Simulation summary

Within MACE-MPA-0 (machine-learned potential), KYSO (P2/m) (remark: doubtful: the cell and its end members may not have kept one structure) is found to have an E_mix (ref. KYS2 and KYO2, both R-3m) of 132.3 meV atom⁻¹.